Ba6PtAg(0 0 1) slab (C2, monoclinic) by r²SCAN => electron work function 2.4 eV
Na3V3O8 (C2/c, monoclinic) by r2SCAN+U => volumetric mass density 3.33 g/cm^3, ΔE vs. competing phases 2 meV per atom